We ran PBEsol on HSE06 geometries on the Ge–Ge complex (Ge$_{Al}$–Ge$_{Al}$) in α-Al$_2$O$_3$ (#167) (charge -1, spin 1/2, about C1 symmetry, nucleus: Ge with 6 O at 1.90 to 2.14 Å, part of the defect and with the most spin) (remark: this charge is never the stable one) and found that its quadrupole coupling eQVzz/h of ⁷³Ge is 31.1 MHz and its net spin on the atom (in its Voronoi cell) is 0.372 electrons.
When antipolar Pbca-HfO$_2$ with 6.25% of the host cations replaced by gadolinium and 1.56% of the oxygen sites left vacant to compensate (in-plane lattice fixed to the polar phase's (111) plane at +2% biaxial strain, most stable orientation of this phase, one Hf$_{30}$Gd$_2$O$_{63}$ special quasirandom structure) is calculated with r2SCAN+rVV10 (remark: not checked against measurements), the energy relative to the polar Pca21 film is -11.6 meV per formula unit.
We ran RPBE on rescaled r2SCAN geometries on (111) cleavage with H occupying interstitial sites on the fracture plane in cubic Rh (#225) (8.0 H atoms/nm² (1 per 2 primitive surface cells), charge-neutral supercell, cleaved between atomic layers 2.19 Å apart) (remark: not checked against measurements) and found that its relaxed work of separation (both faces together) is 2.76 J/m².
When the reaction acac* → CH3C(O)CHC(CH2)O* + H* on Al/Cu-terminated η2-CuAl(001) (axes b < c < a) (acac: acetylacetonate) is calculated with r2SCAN+rVV10//rev-vdW-DF2 (remark: not checked against measurements), the reaction energy (each species adsorbed separately) is -0.36 eV.